Task: estimate the LDA result for Ga2PAs (P3m1).
Answer: shear modulus (Hill average) 50.14 GPa, Young's modulus (Hill average) 124.7 GPa, elastic constant C11 154.7 GPa, elastic constant C12 51.41 GPa and elastic constant C13 34.07 GPa